[r2SCAN+U+rVV10] TlVHCl6 (space group P1): ⟨μ_spin(V)⟩ including induced moments = 1 μ_B
[DFT (r2SCAN)] t-zirconia: energy separation ΔE to the next valence band = 0.00 eV
[r2SCAN+rVV10] haydeeite (Cu3Mg(OH)6Cl2): electron DOS mass mde = 6.5 mₑ, Nc at room temperature = 4.1e+20 cm⁻³, E(next same-spin CB) − E(lowest CB) = 0.18 eV, energy offset to the CBM of the other spin channel = 2.33 eV, hole mass = 2.6 mₑ, effective hole mass for density of states calculations = 2.8 mₑ
[r2SCAN+rVV10] Cu2HgI3Cl (space group Cm): EFG tensor eigenvalue Vzz for Cu = -2.13 ×10²¹ V/m², Cu quadrupolar asymmetry parameter ηQ = 0.35, Cu NQCC (absolute value) = 11.3 MHz, highest nuclear quadrupole resonance frequency of copper = 5.77 MHz, EFG tensor eigenvalue Vzz for Cl = -8.60 ×10²¹ V/m², Cl quadrupolar asymmetry parameter ηQ = 0.12